Calculated properties

Calculations on CaPtO3(110) (Cmcm) covered by Ag(110) (Fm-3m) with r2SCAN+rVV10 with HSE06 band edges (remark: this method failed a lab check: a barrier's change between two metals on one substrate) yield an n-type Schottky barrier of 2.17 eV and a p-type Schottky barrier of 0.94 eV.
With r2SCAN+rVV10, we obtain for the Ce(001)–Nb2C(01−11) interface an ideal work of separation of 3.09 J/m², a W_adh (upper limit 2 × metal surface energy) of 2.92 J/m², a contact angle of 0 ° and a metal–substrate distance of 2.44 Å.